DFT results

According to r2SCAN+rVV10, AlCl3 on Cl-terminated Si(111), all top-layer Si dangling bonds capped by Cl (adsorbed as the whole molecule, 0.87 per square nanometre) (remark: not checked against measurements) has a ΔE_ads relative to ½ Al2Cl6(g) of 0.36 eV.
According to LDA on rescaled PBEsol geometries, the step along [1-11] on the (110) surface of Mo (space group Im-3m) (unreconstructed, one layer high, from the vicinal (3 2 -1) surface with terraces 6.4 Å wide) (remark: such dipoles came out smaller than the few measured ones) has a step-edge dipole p_step per unit cell along the step (positive if the work function drops) of 0.172 D.
According to transition-state theory on r2SCAN-D4//ωB97M-V, the gas-phase reaction BEt3 → BHEt2 + C2H4 (remark: not checked against measurements; the saddle lies below the separated products) has a log10 k∞ (s⁻¹) at 200 °C of -2.6, a log10 k∞ (s⁻¹) at 300 °C of 0.1 and a log10 k∞ (s⁻¹) at 400 °C of 2.0.
At the DFT (LDA) level, polar orthorhombic (Pca21) HfO2 with Al on 6.25% of the cation sites and Ta on 6.25% of the cation sites (stress-free, one quasi-random Hf28Al2Ta2O64 cell) shows a tr(ε^S)/3 (static, relative) of 21.7, a static dielectric constant for E ∥ a (long axis), clamped cell of 18.9, an ε_22(0), electronic plus ionic, at fixed strain of 23.9 and a clamped static relative permittivity along the polar axis c of 22.3.
At the CCSD(T) with measured sublimation enthalpies and rev-vdW-DF2's formation energy of the solid level, the reaction of MoO2Cl2(g) with 5 SiH4(g) to give MoSi2(s), SiCl2(g), 2 SiO(g) and 10 H2(g) shows a ΔH_298K for the reaction of -0.20 eV.
According to PBEsol + Boltzmann transport with a constant mean free path, NiAs-type NiBi (space group P63/mmc) (r2SCAN structure) (remark: not checked against measurements) has a three-axis-averaged transverse orbital Δρ/ρ(0) at Bℓ = 100 T nm (ℓ the mean free path) of 0.94 %, a three-axis-averaged transverse orbital Δρ/ρ(0) at Bℓ = 1000 T nm (ℓ the mean free path) of 28 %, a three-axis-averaged longitudinal orbital magnetoresistance at Bλ = 100 T·nm of 0.45 % and a three-axis-averaged longitudinal orbital magnetoresistance at Bλ = 1000 T·nm of 12 %.
At the DFT-r2SCAN level, the inversion boundary (IDB* model) with (10-10) boundary plane in InP (space group No. 186) shows a normal displacement across the fault (positive for expansion) of 0.09 angstrom.
According to r2SCAN + spin-orbit coupling, rock-salt YSb (space group No. 225) (relaxed using the r2SCAN functional) (remark: without dispersion, so weakly bound layers or chains may lie too far apart) has a ballistic conductance per unit area across the (001) plane of 0.0957 ×10¹⁵ S/m², a ballistic conductance per unit area across the (110) plane of 0.0970 ×10¹⁵ S/m² and a ballistic conductance per unit area across the (111) plane of 0.0988 ×10¹⁵ S/m².
According to DFT-PBEsol, KNb4O6 (space group No. 123) (relaxed using the r2SCAN functional) has a (ρ₀λ)_a, constant mean free path of 18.1 ×10⁻¹⁶ Ω m², a (ρ₀λ)_c, constant mean free path of 18.0 ×10⁻¹⁶ Ω m² and a constant-mean-free-path ρλ (harmonic mean over the three principal axes) of 18.1 ×10⁻¹⁶ Ω m².
According to RPBE on r2SCAN geometries, substitutional Cu on the Nb site (Cu(Nb)) in Nb4N3 (space group No. 139) (energetically preferred inequivalent site, rich-limit μ set by the bulk elements or by vacancies forming spontaneously, secondary compounds excluded) (remark: not checked against measurements) has a heat of solution of bulk copper at the Nb-rich limit of 2.16 eV and a heat of solution of bulk copper at the N-rich limit of 0.79 eV.
According to PW6B95-D3(BJ)//ωB97X-D3(BJ), the pre-reactive complex of WOCl4 and N2H4 in their gas-phase addition to form W(NH2NH)(OH)Cl4 (total electron spin 0) (remark: not checked against measurements) has a H_rel (298 K, separated reactants as zero) of -79.7 kJ/mol.
At the r2SCAN-D4//ωB97X-D3(BJ) level, gaseous Co(NO) (name: nitrosylcobalt) (remark: a ground state's spin is unsure; lacks the spin-orbit correction; a species has a lower electronic state than the one used; not a one-electron transition, so may not be a spectrum's first strong band) shows a VIE of 7.53 eV.
According to transition-state theory on r2SCAN+rVV10 with RPBE's prefactor, a single Pd adatom on Ni(111) (remark: this method missed its lab check on barriers) has a k_hop per path along the easiest direction (T = 25 °C) of 3.8e+10 s⁻¹.
According to a mean-field microkinetic model on optB88-vdW//rev-vdW-DF2 (worse than guessing on published processes), plasma-free ALD of Ru metal on Ru(0001) by successive pulses of Ru(CH2CHCHCH2)(CO)3, O3 and H2 (doses: 10 Pa for 2 s then 100 Pa for 10 s then 100 Pa for 10 s, with 5 s purges) (remark: this model missed its lab check; the precursor already loosens a ligand as it lands; the model has no sink for the precursor's carbon, so any that stays limits growth; no growth of Ru, with solid RuO2 favoured; that may be false, as this functional puts deposition too far uphill) has a net Ru GPC at 100 °C of 0.00 atoms/nm².
At the scalar-relativistic Hartree-Fock level, the Mo + Hg system (two neutral atoms in free space) (lowest state found, referenced to the free atoms) (remark: not checked against measurements) shows an E_int at R = 1.5 Å of 39.28 eV, an E_int at R = 1.6 Å of 27.80 eV, an E_int at R = 1.8 Å of 13.88 eV, an E_int at R = 2 Å of 6.820 eV, an E_int at R = 2.2 Å of 3.318 eV and an E_int at R = 2.4 Å of 1.594 eV.
At the PBE0-D3(BJ) on r2SCAN+rVV10 geometries level, one triplet O2 molecule in Al2SiO5 in non-crystalline form (at the bottleneck of one cell, ring of 4 Al, 2 Si and 6 O atoms, centered 1.77 Å from the nearest atom of the unperturbed glass, shortest contact O–O 2.41 Å) (remark: not checked against measurements; a learned potential made the glass; the search can miss sites where the gas takes an electron or reacts) shows a percolation barrier for permeation through the glass, measured from the free gas of 1.85 eV and an E_a for diffusion (highest transition state on the easiest route through the glass vs. the most stable site) of 1.59 eV.
According to RPBE on r2SCAN geometries, interstitial Ni in WSi2 (space group I4/mmm) (remark: not checked against measurements; may not be converged with the cell's size) has an E_sol(Ni) vs. bulk Ni of 1.75 eV.
According to DFT-r2SCAN, N_O in low-density a-InGaZnO4 (4.75 g/cm³) (O site coordinated by one Ga (1.88 Å), one Zn (2.01 Å) and two In (2.26, 2.45 Å) in the pristine host) (remark: a learned potential made the glass; not checked against measurements, and a related check on crystals missed; one site in one model) has an E(+1/-1) - E_VBM of 0.80 eV.
At the r2SCAN+rVV10 level, the band of the Si-N stretch of NH2 bonded to Hf and Si (mixed with the motion of the slab's own bonds; 2 modes per cell) at the reacting site after the step N-H* + HfCl4 → N-HfCl3* + HCl on α-cristobalite SiO2(101) slab bearing 4.9 NH2 per square nanometer of surface (lateral cell size 1.6 nm²) (remark: such values missed their lab check in r2SCAN+rVV10; one of several forms of this termination; the product may have lower forms) shows an ω_harm (lowest mode of the band) of 824 1/cm, an upper end of the band's harmonic frequency range of 843 1/cm, a harmonic wavenumber ν̃ probed by a surface-normal electric field of 837 1/cm and an infrared absorption wavenumber (harmonic approx., in-plane field) of 832 1/cm.
According to harmonic transition-state theory on RPBE//rev-vdW-DF2, the cleavage of adsorbed TiBr4 into adsorbed TiBr3 and one Br adatom on the Si-terminated (021) face of TiSi2 in the C49 structure (lattice constants ordered a < c < b) (remark: DFT didn't follow the whole path; the reactant is unbound in this method, so this means little) has a log10(k_1/s⁻¹), forward step, T = 200 °C of 9.1, a log10(k_1/s⁻¹), forward step, T = 300 °C of 9.6 and a log10(k_1/s⁻¹), forward step, T = 400 °C of 10.0.
According to RPBE, silicon dangling bond with two Si neighbors and one O neighbor, near the interface between Si(001) and HfSiO4 (0.7 Å into the Si from interface 1, the upper (001) face of Si against HfSiO4, total charge 0, reaction: Si• + H2 → Si-H + H) (remark: one path at one site in one model; the released atom ends up bonded, not free; the same calculation in HSE06 missed its lab check) has an IS energy referenced to the separated reactants, neutral dangling bond and gas-phase H2 of 0.43 eV, a transition-state energy relative to the isolated neutral dangling bond and gas-phase H2 of 0.96 eV and an energy of the separated products relative to the separated reactants of 1.24 eV.
According to DFT-r2SCAN, the Σ75 (7-51)[11-2] symmetric tilt grain boundary in fcc Cu has a r_void,max (void center to nearest nucleus) of 1.78 angstrom.
At the RPBE//rev-vdW-DF2 level, the conversion of Al(CH3CH(CH2)CH3)* + H* to Al* + CH3CH(CH3)CH3* over RhAl(110) (Al/Rh-terminated) shows an energy barrier measured from the isolated adsorbed reactants of 1.83 eV.
At the HSE06-D3//r2SCAN+rVV10 level, pyrrole adsorbed on fluorinated monoclinic HfO2(-111), with 18.3 F per nm² (adsorbed as the whole molecule, 0.76 per square nanometre) (remark: not checked against measurements; the surface is metastable, as it has a lower form; a bond of the surface opens) shows an adsorption energy, negative when adsorption is favourable of -0.83 eV.
At the rev-vdW-DF2 level, an ordered monolayer of the phosphonic acid C8H19O3P (R-PO(OH)2 → RPO3H* + ½ H2, R = octyl) on bare Co(0001) (3.81 molecules per nm², 1 per cell) (remark: not checked against measurements) shows an average reaction energy per adsorbate (uncoated surface and gas as reference, negative = favourable) of -2.22 eV, a monolayer formation energy per unit area from the uncoated surface and the gas (negative if favourable) of -8.5 eV/nm² and a φ (uncoated substrate) of 5.22 eV.
At the DFT-r2SCAN level, an O vacancy near the interface of a Hf0.5Zr0.5O2 and SiO2 bilayer on Si(001), Hf0.5Zr0.5O2 outermost (4.7 Å into the amorphous Hf0.5Zr0.5O2 from interface 3, the second interface of SiO2 with Hf0.5Zr0.5O2, at a site bonded to 2 Hf + 1 Zr, Fermi level at the VBM of Si, against O2 molecules) (remark: one site in one model; includes a wider rearrangement of the stack; not converged with the cell's size; not checked against measurements) shows an E^f (q = +1) of 6.36 eV.
According to ωB97M-V//ωB97X-D3(BJ), the gas-phase dissociative electron attachment e⁻ + IrOF4 → IrOF3 + F⁻ (remark: not checked against measurements) has a 0 K thermochemical limit for the reaction of -0.83 eV.
According to harmonic transition-state theory on optB88-vdW//rev-vdW-DF2, the surface reaction Al(CH3)2Cl(ads) + ScI3(ads) → Al(CH3)2ClI(ads) + ScI2(ads) on Al/Sc-terminated Al3Sc(111) (remark: the same calculation in rev-vdW-DF2 missed its lab check on barriers; only an estimate, as no saddle converged) has a log10 of the site-normalized forward rate constant in s⁻¹ at unit coverages, 200 °C of -2.5, a log10 of the site-normalized forward rate constant in s⁻¹ at unit coverages, 300 °C of 0.0, a log10 of the site-normalized forward rate constant in s⁻¹ at unit coverages, 400 °C of 1.8 and a log10 of the reverse rate coefficient in s⁻¹ per surface site at 300 °C, for unit coverages of the reacting species of 8.6.
According to r2SCAN-D4//rev-vdW-DF2, solid Sn(C5H8NS2)(Me)2Cl (C5H8NS2 has SMILES S=C([S-])N1CCCC1) (molecular crystal, space group P-1, 2 formula units per primitive cell) (remark: the same calculation in rev-vdW-DF2 missed its lab check on differences between like compounds) has a static sublimation energy without vibrational contributions of 115.9 kJ/mol, a sublimation enthalpy ΔH_sub at 298 K of 110.8 kJ/mol and a DFT-D4 dispersion term in the electronic sublimation energy of 62.5 kJ/mol.
According to r2SCAN + spin-orbit coupling + Boltzmann transport with a constant mean free path, hexagonal Laves phase TaCr2 (relaxed using the r2SCAN functional) (remark: the same calculation in r2SCAN missed its lab check; the mean Hall coefficient's sign depends on the scattering that is assumed) has an ordinary low-field Hall coefficient R_H for B ∥ a at 295 K (negative for electrons) of -0.449 ×10⁻¹⁰ m³/C, an ordinary Hall coefficient R_0 in the low-field limit (T = 295 K, H ∥ c, negative for electrons) of 1.26 ×10⁻¹⁰ m³/C and a direction-averaged ordinary low-field Hall coefficient R_H at 295 K (negative for electrons) of 0.122 ×10⁻¹⁰ m³/C.
According to CCSD(T)//ωB97X-D3(BJ), the gas-phase ion-pair formation e⁻ + TeHPh → TePh⁺ + H⁻ + e⁻ (remark: not checked against measurements) has a 0 K thermochemical limit for the reaction of 9.90 eV.
According to HISS, oxygen vacancy near the a-HfO2/a-InGa3Zn2O8 interface (d = 0.9 Å from interface 2 into a-HfO2, first shell 2 Hf / 1 Zn, E_F = E_V (a-InGa3Zn2O8), μ ref. O2 molecule) (remark: one site in one model; not converged with the cell's size; a lower structure may be missing; not checked against measurements) has an E^f (q = +2) of -2.98 eV.